r2SCAN predicts that an O atom (bonded to 1 In, 1 Ga and 1 Zn at 1.83 to 2.08 Å) in amorphous oxide with a metal composition of In:Ga:Zn = 1:2:1 (defect-free, quenched sample 6) (remark: such values missed their lab check; a learned potential made the glass) has a ¹⁷O NMR quadrupolar coupling parameter C_Q of 6.19 MHz and a quadrupolar asymmetry parameter ηQ of 0.35. LAK on r²SCAN geometries gives an O atom (bonded to 3 In and 1 Ga; 2.70 Å from the defect) at an O vacancy with one H 3.5 Å away (charge -1; as H on metal; the missing O was bonded to 1 Ga and 3 Zn; the metals nearest to the vacant site are Zn at 1.5 Å, Ga at 1.7 Å, Zn at 2.0 Å, In at 3.3 Å and Ga at 3.5 Å) in amorphous oxide with a metal composition of In:Ga:Zn = 3:2:1 (remark: such values missed their lab check; a learned potential made the glass; metals trap two of the electrons, and in HSE06 such forms are almost never as stable as charge +1) a ¹⁷O NMR quadrupolar coupling parameter C_Q of 2.70 MHz. LAK on r²SCAN geometries gives an O atom (bonded to 1 In and 3 Zn; 3.17 Å from the defect) at an O vacancy holding two H (charge 0; as two H on metals; the missing O was bonded to 3 In and 1 Zn; nearest metals In at 2.0 Å, In at 2.1 Å, Zn at 2.5 Å, In at 2.6 Å and Zn at 3.2 Å) in amorphous oxide with a metal composition of In:Ga:Zn = 2:1:3 (remark: such values missed their lab check; a learned potential made the glass) a ¹⁷O NMR quadrupolar coupling parameter C_Q of -2.54 MHz. r2SCAN predicts that an O atom (bonded to 1 In and 3 Zn at 1.94 to 2.30 Å) in amorphous In-Zn oxide (In:Zn = 2:1) (defect-free, quenched sample 6) (remark: such values missed their lab check; a learned potential made the glass) has a ¹⁷O NMR quadrupolar coupling parameter C_Q of -2.80 MHz and a quadrupolar asymmetry parameter ηQ of 0.47. LAK on r²SCAN geometries predicts that an O atom (bonded to 1 In and 2 Ga; 2.49 Å from the defect) at an O vacancy holding one H (charge -1; as H on metal; the missing O was bonded to 1 In and 3 Ga; nearest metals In at 1.5 Å, Ga at 1.7 Å, Ga at 2.1 Å, Ga at 2.7 Å and Ga at 3.0 Å) in a-In-Ga-O (cation ratio In:Ga = 1:1) (remark: such values missed their lab check; a learned potential made the glass; metals trap two of the electrons, and in HSE06 such forms are almost never as stable as charge +1; includes a lasting rearrangement of the glass) has a ¹⁷O NMR quadrupolar coupling parameter C_Q of 6.08 MHz. LAK on r²SCAN geometries predicts that an O atom (bonded to 2 In and 1 Ga; 3.09 Å from the defect) at an O vacancy (charge +2; the missing O was bonded to 2 In and 1 Zn; nearest metals In at 2.3 Å, Zn at 2.4 Å, In at 2.6 Å, Zn at 2.9 Å and In at 3.1 Å) in amorphous oxide with a metal composition of In:Ga:Zn = 4:1:1 (remark: such values missed their lab check; a learned potential made the glass) has a ¹⁷O NMR quadrupolar coupling parameter C_Q of 4.46 MHz. r2SCAN gives an O atom (bonded to 2 Ga and 1 Zn; 1.63 Å from the defect) at an O vacancy holding two H (charge +2; as one H on metal and a hydroxyl; the missing O was bonded to 3 Ga and 1 Zn; nearest metals Ga at 1.8 Å, Ga at 2.0 Å, Ga at 2.4 Å, Zn at 2.7 Å and Ga at 3.5 Å) in amorphous oxide with a metal composition of In:Ga:Zn = 1:4:1 (remark: such values missed their lab check; a learned potential made the glass) a ¹⁷O NMR quadrupolar coupling parameter C_Q of 4.30 MHz and a quadrupolar asymmetry parameter ηQ of 0.79. HSE06 on r²SCAN geometries predicts that an O atom (bonded to 3 In; 3.03 Å from the defect) at an O vacancy (charge 0; the missing O was bonded to 2 In and 1 Ga; nearest metals In at 1.9 Å, In at 2.1 Å, Ga at 2.2 Å, In at 3.6 Å and In at 3.6 Å) in a-In-Ga-O (cation ratio In:Ga = 2:1) (remark: such values missed their lab check; a learned potential made the glass; it may ionize in a larger cell) has a ¹⁷O NMR quadrupolar coupling parameter C_Q of 5.56 MHz. LAK on r²SCAN geometries gives an O atom (bonded to 3 Ga; 3.23 Å from the defect) at an O vacancy holding one H (charge -1; as H on metal; the missing O was bonded to 3 Ga; nearest metals Ga at 1.4 Å, Ga at 1.7 Å, Ga at 2.1 Å, Ga at 3.1 Å and Ga at 3.5 Å) in amorphous Ga2O3 (a-Ga2O3) (remark: such values missed their lab check; a learned potential made the glass; metals trap two of the electrons) a ¹⁷O NMR quadrupolar coupling parameter C_Q of 5.41 MHz. HSE06 on r²SCAN geometries predicts that an O atom (bonded to 1 In and 2 Ga; 2.97 Å from the defect) at an O vacancy holding two H (charge +2; as one H on metal and a hydroxyl; the missing O was bonded to 1 In and 2 Ga; nearest metals Ga at 1.8 Å, In at 2.2 Å, Ga at 2.5 Å, Ga at 3.4 Å and Ga at 3.8 Å) in amorphous In-Ga-Zn oxide (In:Ga:Zn = 2:3:1) (remark: such values missed their lab check; a learned potential made the glass) has a ¹⁷O NMR quadrupolar coupling parameter C_Q of 4.47 MHz. LAK on r²SCAN geometries predicts that an O atom (bonded to 1 Ga and 2 Zn; to 2 Ga and 1 Zn without the defect; 3.07 Å from the defect) at an O vacancy (charge 0; the missing O was bonded to 2 Ga and 1 Zn; nearest metals Ga at 1.5 Å, Ga at 1.7 Å, Ga at 3.5 Å, Ga at 3.6 Å and Zn at 3.6 Å) in a-Ga-Zn-O (cation ratio Ga:Zn = 1:1) (remark: such values missed their lab check; a learned potential made the glass; includes a lasting rearrangement of the glass) has a ¹⁷O NMR quadrupolar coupling parameter C_Q of -3.37 MHz. HSE06 on r²SCAN geometries predicts that an O atom (bonded to 1 Ga and 3 Zn; 3.50 Å from the defect) at an O vacancy (charge 0; the missing O was bonded to 4 Zn; nearest metals Zn at 1.4 Å, Zn at 1.4 Å, Zn at 1.7 Å, Zn at 3.1 Å and Zn at 3.4 Å) in amorphous Ga-Zn oxide (Ga:Zn = 1:2) (remark: such values missed their lab check; a learned potential made the glass) has a ¹⁷O NMR quadrupolar coupling parameter C_Q of -3.39 MHz. r2SCAN predicts that an O atom (bonded to 3 Ga; 2.85 Å from the defect) at an O vacancy (charge +2; the missing O was bonded to 3 Ga; nearest metals Ga at 2.2 Å, Ga at 2.3 Å, Ga at 2.4 Å, Ga at 2.9 Å and Ga at 3.3 Å) in amorphous Ga-Zn oxide (Ga:Zn = 5:1) (remark: such values missed their lab check; a learned potential made the glass) has a ¹⁷O NMR quadrupolar coupling parameter C_Q of 6.46 MHz and a quadrupolar asymmetry parameter ηQ of 0.43. LAK on r²SCAN geometries predicts that an O atom (bonded to 1 In, 1 Ga and 1 Zn; 2.67 Å from the defect) at an O vacancy holding one H (charge -1; as H on metal; the missing O was bonded to 2 Ga and 1 Zn; nearest metals Ga at 1.5 Å, Ga at 1.7 Å, Zn at 2.3 Å, Ga at 3.2 Å and Ga at 3.3 Å) in amorphous oxide with a metal composition of In:Ga:Zn = 1:3:2 (remark: such values missed their lab check; a learned potential made the glass; metals trap two of the electrons, and in HSE06 such forms are almost never as stable as charge +1) has a ¹⁷O NMR quadrupolar coupling parameter C_Q of 5.50 MHz. HSE06 on r²SCAN geometries gives an O atom (bonded to 1 In and 3 Zn; 3.35 Å from the defect) at an O vacancy (charge +2; the missing O was bonded to 4 Zn; nearest metals Zn at 2.2 Å, Zn at 2.4 Å, Zn at 2.5 Å, Zn at 2.8 Å and Zn at 3.5 Å) in a-In-Zn-O (cation ratio In:Zn = 1:3) (remark: such values missed their lab check; a learned potential made the glass) a ¹⁷O NMR quadrupolar coupling parameter C_Q of 1.90 MHz. r2SCAN predicts that an O atom (bonded to 4 In at 2.13 to 2.37 Å) in amorphous In2O3 (a-In2O3) (defect-free, quenched sample 6) (remark: such values missed their lab check; a learned potential made the glass) has a ¹⁷O NMR quadrupolar coupling parameter C_Q of -2.32 MHz and a quadrupolar asymmetry parameter ηQ of 0.76. r2SCAN gives an O atom (bonded to 1 Ga and 3 Zn at 1.83 to 2.27 Å) in amorphous Ga-Zn oxide (Ga:Zn = 1:5) (defect-free, quenched sample 6) (remark: such values missed their lab check; a learned potential made the glass) a ¹⁷O NMR quadrupolar coupling parameter C_Q of -3.83 MHz and a quadrupolar asymmetry parameter ηQ of 0.47. LAK on r²SCAN geometries gives an O atom (bonded to 3 In and 1 Zn; 3.68 Å from the defect) at interstitial H (charge +1; as a hydroxyl; nearest metals Ga at 2.4 Å, In at 2.6 Å, Ga at 2.6 Å, In at 2.9 Å and In at 2.9 Å) in amorphous oxide with a metal composition of In:Ga:Zn = 3:1:1 (remark: such values missed their lab check; a learned potential made the glass) a ¹⁷O NMR quadrupolar coupling parameter C_Q of 3.54 MHz. LAK on r²SCAN geometries gives an O atom (bonded to 2 In and 1 Ga; 3.29 Å from the defect) at interstitial H (charge +1; as a hydroxyl; nearest metals Ga at 2.2 Å, Zn at 2.4 Å, Zn at 2.4 Å, Zn at 2.5 Å and In at 2.7 Å) in a-InGaZnO4 model prepared by cooling at 3 K/ps (remark: such values missed their lab check; a learned potential made the glass) a ¹⁷O NMR quadrupolar coupling parameter C_Q of 2.79 MHz. LAK on r²SCAN geometries gives an O atom (bonded to 2 In and 2 Zn; 2.61 Å from the defect) (the higher in coupling of 2 such) at interstitial H (charge -1; as H on metal; nearest metals In at 1.9 Å, In at 2.0 Å, Zn at 2.3 Å, Zn at 2.8 Å and In at 3.2 Å) in amorphous oxide with a metal composition of In:Ga:Zn = 3:1:2 (remark: such values missed their lab check; a learned potential made the glass; usually not the lowest form at this charge) a ¹⁷O NMR quadrupolar coupling parameter C_Q of 2.72 MHz. HSE06 on r²SCAN geometries gives an O atom (bonded to 4 In; 2.83 Å from the defect) at interstitial H (charge +1; as a hydroxyl; nearest metals In at 2.7 Å, In at 2.7 Å, In at 2.9 Å, Zn at 3.1 Å and In at 3.1 Å) in amorphous oxide with a metal composition of In:Ga:Zn = 10:1:1 (remark: such values missed their lab check; a learned potential made the glass) a ¹⁷O NMR quadrupolar coupling parameter C_Q of -1.74 MHz. HSE06 on r²SCAN geometries gives an O atom (bonded to 2 Ga and 2 Zn; 3.96 Å from the defect) at interstitial H (charge -1; as a hydroxyl; nearest metals Ga at 2.4 Å, Ga at 2.4 Å, Ga at 2.6 Å, Ga at 2.9 Å and Ga at 3.0 Å) in a-Ga-Zn-O (cation ratio Ga:Zn = 2:1) (remark: such values missed their lab check; a learned potential made the glass; metals trap two of the electrons; includes a lasting rearrangement of the glass; the sign means little, as η is near 1) a ¹⁷O NMR quadrupolar coupling parameter C_Q of -2.79 MHz. HSE06 on r²SCAN geometries gives an O atom (bonded to 1 In and 2 Ga; 2.67 Å from the defect) at an O vacancy holding one H (charge -1; as H on metal; the missing O was bonded to 3 Ga; nearest metals Ga at 1.6 Å, Ga at 2.1 Å, Ga at 2.9 Å, In at 3.1 Å and In at 3.4 Å) in a-In-Ga-O (cation ratio In:Ga = 1:2) (remark: such values missed their lab check; a learned potential made the glass; metals trap two of the electrons, and in HSE06 such forms are almost never as stable as charge +1; includes a lasting rearrangement of the glass) a ¹⁷O NMR quadrupolar coupling parameter C_Q of 5.27 MHz. LAK on r²SCAN geometries predicts that an O atom (bonded to 4 In; 2.53 Å from the defect) at an O vacancy holding two H (charge 0; as two H on metals; the missing O was bonded to 2 In and 2 Zn; nearest metals Zn at 2.0 Å, In at 2.1 Å, Zn at 2.5 Å, In at 2.7 Å and In at 3.4 Å) in a-In-Zn-O (cation ratio In:Zn = 1:1) (remark: such values missed their lab check; a learned potential made the glass; the structure isn't a minimum in HSE06) has a ¹⁷O NMR quadrupolar coupling parameter C_Q of 1.99 MHz.